At the PBEsol on HSE06 geometries level, the B–Sc complex (B_Si–Sc_Si) in 4H-carborundum [P6_3mc, hexagonal] (4H polytype, charge -1, spin 1/2, on the hexagonal site of Si and the quasi-cubic site of Si, about Cs symmetry, nucleus: Si with 4 C at 1.87 to 1.90 Å, 1.88 Å from the atom with the most spin, mean of 2 alike) shows a net spin on the atom (in its Voronoi cell) of 0.006 electrons.

According to hybrid DFT (HSE06), Mg on Al's site next to interstitial H in wurtzite AlN [P63mc] (net spin 1 μB at charge -1 and 0 μB at charge -2) (remark: one charge is never the lowest (negative U); the pair isn't bound at some charges) has a transition level above valence band (-1/-2) of 2.89 eV and a transition level below conduction band (-1/-2) of 2.71 eV.

At the DFT (r2SCAN) level, an extra Ag atom in hydrogenated amorphous carbon (a-C:H) with 36% H (charge +1, Fermi level at mid-gap, mean over cells' lowest sites) (remark: not checked against measurements; the glass is a bond-switching model) shows a solution energy (against bulk Ag) of 2.30 eV and a solution energy (against a free Ag atom) of -0.57 eV.

According to RPBE//r2SCAN+rVV10, bare Mo(211) following nitrogen adsorption, 1.0 × 10¹⁴ cm⁻² N added (0.97 nm^2 surface supercell) (remark: r2SCAN+rVV10 missed its lab check on level shifts; r2SCAN+rVV10's magnetism here may be an artefact) has a work function of 4.02 eV and a change in work function from the unmodified surface of 0.09 eV.

According to hybrid DFT (HSE06), an O atom (bonded to 2 Si at 1.63 Å with an angle of 131°; 4.9 Å from the defect's centre; 5.5 Å into the amorphous SiO2 from the other interface) at an O vacancy (charge 0; 3.0 Å into the amorphous SiO2 from the interface) in a stack of amorphous InGaZnO4 with an amorphous SiO2 overlayer (remark: one small model of the interface) has an intrinsic-atomic-orbital (IAO) charge of O (ground state) of -0.92 e.

At the r2SCAN+rVV10 level, the band of the wag of H bonded to two B (mixed with the twist of BH2 bonded to B and N; wag of BH2 bonded to B and N; one mode per cell) at the reacting site after the step N-H* + B2H6 → N-B2H5* + H2 on β-Si3N4(0001) with NH2 and NH coverages of 6.0 and 6.0 nm⁻² (supercell cross-section 1.5 nm²) (remark: such values missed their lab check in r2SCAN+rVV10; the product may have lower forms) shows a harmonic wavenumber of 1070 cm-1.

According to binary-encounter-Bethe (BEB) theory on G0W0 levels//ωB97X-D3(BJ), gaseous ZnEt2(NHMe2) (name: (dimethylamine)diethylzinc) (remark: not checked against measurements) has an electron energy at the peak of the ionization cross section of 77 eV.

At the r2SCAN ΔSCF on r2SCAN+rVV10 geometries level, a C atom (bonded to H, 2 C and Hf; one of 5 alike) of intact adsorbed HfCp(NMe2)3 on bare Pd(111) surface (adsorbed at an areal density of 0.95/nm²) (remark: its lab check passed, but had no case like this; the hole is probably overscreened in this small cell; a charge-transfer final state, so the main line may lie higher) shows a core-level C 1s binding energy (from the Fermi level, calibrated to one measured line) of 285.12 eV.

According to ωB97X-D3(BJ), an intermediate of the gas-phase ligand exchange YCp3 + AlH3 → YHCp2 + AlH2Cp (singlet, with both the reactant and the product bonds) has an entropy at 298 K and 1 bar relative to the separated reactants of -129.0 J/(mol K), a Y-Al distance (additional bond between the two reactants) of 3.37 Å, a Y-Al Mayer bond order (additional bond between the two reactants) of 0.22 and a total Hirshfeld charge on the first reactant's atoms of 0.20 e.

At the HSE06 ΔSCF on r2SCAN+rVV10 geometries level, an O atom (in C9H21O3Ti; bonded to C and Ti; one of 2 alike) of the adsorbed product of the step O-H* + Ti(OiPr)4 → O-Ti(OiPr)3* + iPrOH on OH-terminated m-HfO2(001) (7.6 bridging OH nm⁻²) (adsorbed at an areal density of 0.95/nm²) (remark: its lab check passed, but had no case like this; the product may have lower forms) shows a core-level O 1s binding energy (from the vacuum level of the adsorbate-free surface, calibrated to one measured line) of 535.88 eV and a core-level O 1s binding-energy shift (relative to the substrate's own line) of 0.57 eV.

At the DFT (r2SCAN) level, dissolved Rh in Ni3Si [Pm-3m] (rich limits set by the pure elements or spontaneous vacancies, ignoring other compounds) (remark: this method missed its lab check; this route is in doubt) shows an equilibrium activation energy of diffusion by Ni vacancies, from its most stable site (Ni-rich) of 2.63 eV and an equilibrium activation energy of diffusion by Ni vacancies, from its most stable site (Si-rich) of 2.05 eV.

According to LC-ωPBE-D3(BJ)/SMD//B3LYP-D4, the aqueous cleavage of the Si-Si bond of SiF3-SiH2CH3 (a cluster model of carbon-doped silicon) by HF (3 extra explicit H2O, [etchant] = 1 M, associative pathway) (remark: this method missed its lab check; the change with temperature is unreliable) has a log10 of the Eyring rate per bond in s⁻¹ (80 °C, 1 mol/L of etchant) of -7.7.

At the LAK on r2SCAN geometries level, an O atom (neighbours Ga at 1.84 Å (which has 3 O), In at 2.10 Å (6 O), In at 2.17 Å (5 O); 3.07 Å from the defect) at an O vacancy with one H 2.9 Å away (charge 0; as H on metal; the missing O was bonded to 2 In, 1 Ga and 1 Zn; the metals nearest to the vacant site are Ga at 1.6 Å, In at 2.2 Å, In at 2.3 Å, Zn at 2.4 Å and Ga at 3.2 Å) in amorphous In-Ga-Zn oxide (In:Ga:Zn = 3:1:1) (remark: not checked against measurements; a learned potential made the glass; the structure isn't a minimum in HSE06; it may ionize in a larger cell; this form is never the stable one in HSE06) shows an isotropic ¹⁷O hyperfine coupling of -43.6 MHz, a principal ¹⁷O hyperfine value (smallest in size) of -33.3 MHz, a principal ¹⁷O hyperfine value (middle in size) of -33.5 MHz and a principal ¹⁷O hyperfine value (largest in size) of -64.0 MHz.

At the CCSD(T)//ωB97X-D3(BJ) level, the gas-phase protolysis Si(CH3)4 + CH3C(O)OH → Si(CH3)3(OC(CH3)(O)) + CH4 shows a reaction enthalpy at 298 K of -109.3 kJ/mol.

According to r2SCAN+rVV10//rev-vdW-DF2, HCO on Ir(100) (remark: the same calculation in rev-vdW-DF2 missed its lab check) has a formation energy (against CH4(g), H2O(g) and H2(g)) of 0.75 eV.

At the hybrid DFT (HSE06) level, Hf on Al's site next to La on Al's site in α-Al2O3 [R-3c] (charge 0, spin 1/2, about C3 symmetry, nucleus: O with 3 Al at 1.80 to 1.94 Å and 1 La at 2.16 Å, 4.05 Å from the atom with the most spin, mean of 3 alike) shows an isotropic ¹⁷O hyperfine coupling a of -2.91 MHz, an axial ¹⁷O hyperfine coupling b (A∥ = a + 2b) of -0.74 MHz, a quadrupole coupling eQVzz/h of ¹⁷O of 3.87 MHz, a field-gradient asymmetry η of 0.63, a net spin on the atom (in its Voronoi cell) of 0.005 electrons and a net p spin on the atom (in its PAW sphere) of 0.002 electrons.

According to r2SCAN-D4//ωB97X-D3(BJ), the reactant-side complex (gas-phase oxidative addition, CoCl2 + H2O → CoH(OH)Cl2) (total spin 3/2) (remark: not checked against measurements) has an enthalpy at 298 K relative to the separated reactants of -73.9 kJ/mol.

At the r2SCAN+rVV10 level, an isolated slab with 6 metal-atom layers built from bulk P21/c HfO2 in the (-111) orientation (bare, defects per 44 Å²: 1 Ca on Hf and 1 V_O, dopant position: cation layer 2 (surface = 1)) (remark: not checked against measurements; includes a move of the O vacancy to the surface) shows a mean change on doping in the bond vectors of cation layer 1 (counted from the face near the dopants) of 0.82 Å, a mean change on doping in the bond vectors of cation layer 2 (counted from the face near the dopants) of 0.38 Å, a mean change on doping in the bond vectors of cation layer 3 (counted from the face near the dopants) of 0.14 Å, a mean change on doping in the bond vectors of cation layer 4 (counted from the face near the dopants) of 0.06 Å, a mean change on doping in the bond vectors of cation layer 5 (counted from the face near the dopants) of 0.03 Å and a mean change on doping in the bond vectors of cation layer 6 (counted from the face near the dopants) of 0.02 Å.

According to TASK, interstitial O near the a-La2O3/a-SiO2 interface (located 2.7 Å from interface 1 within a-La2O3, at q = 0 bonded to 2 La + 1 O, at q = -2 bonded to 3 La + 1 Si) (remark: one site in one model; includes a wider rearrangement of the stack; the defect moves or rebonds away from this site; not converged with the cell's size; the same calculation in HSE06 missed its lab check) has a transition level above valence band of amorphous La2O3 (0/-2) of 0.78 eV.

At the r2SCAN+rVV10 level, the TaC/Zn0.67Mg0.33O/TaC stack in short circuit ((0001)-oriented wurtzite film, Ta-terminated (111) electrodes) (8-cation-layer film, minority cations ordered in zigzag chains, rocksalt TaC electrodes strained to the film lattice, monodomain) (remark: not checked against measurements) shows a lower principal strain of the electrode to fit the film (positive if tensile) of 2.8 % and a higher principal strain of the electrode to fit the film (positive if tensile) of 2.8 %.

At the DFT (PBEsol) level, the band of the Si-O stretch of OH bonded to Si (mixed with the bend of OH bonded to Si; motion of the slab's own bonds; 5 modes per cell) at the reacting site before the step Zn-O-H* + HfCl4 → Zn-O-HfCl3* + HCl (earlier: ZnMe2 binds at O-H and loses Me as CH4, then H2O replaces the grafted group's Me with OH, releasing CH4) on low-cristobalite SiO2(101) (single-silanol coverage: 4.9 nm⁻²) (supercell cross-section 1.6 nm²) (remark: not checked against measurements) shows an infrared intensity (per cell, field normal to the surface) of 280 km/mol.

At the HSE06 on r2SCAN+rVV10 geometries level, Ga-substituted polar orthorhombic Hf0.5Zr0.5O2 with Ga on 12.5% of cation sites and 3.12% of the O sites vacant to compensate it ((001)-oriented film at +2% epitaxial strain, biaxial, one Hf14Zr14Ga4O62 special quasirandom structure, uniform switching through the Pbcm phase, oxygen ions passing through the cation planes) (remark: not checked against measurements; the polar phase is strongly distorted; includes an atom's hop to another site) shows a switching barrier of 204.0 meV per formula unit.

According to hybrid DFT (HSE06), P replacing Si (P_Si) in zircon (ZrSiO4) (charge 0, spin 1/2, about Cs symmetry, nucleus: O with 1 Si at 1.61 Å and 2 Zr at 2.19 Å, 2.19 Å from the atom with the most spin) (remark: this charge is never the stable one) has a principal ¹⁷O hyperfine value (smallest in size) of 3.01 MHz, a principal ¹⁷O hyperfine value (middle in size) of 8.15 MHz, a principal ¹⁷O hyperfine value (largest in size) of 8.59 MHz and a core-polarization part of the isotropic ¹⁷O hyperfine coupling of 0.53 MHz.

At the hybrid DFT (HSE06) level, an added N atom (bonded to 1 O at 1.51 Å, 1 Ga at 1.93 Å, 1 Zn at 2.14 Å and 1 Hf at 2.34 Å; 0.2 Å into the amorphous HfO2 from the interface) at an O vacancy with added N (charge +1; 0.2 Å into the amorphous HfO2 from the interface) in a stack of amorphous InGaZn4O7 with an amorphous HfO2 overlayer (remark: one small model of the interface) shows an intrinsic-atomic-orbital (IAO) charge of N (ground state) of -0.73 e.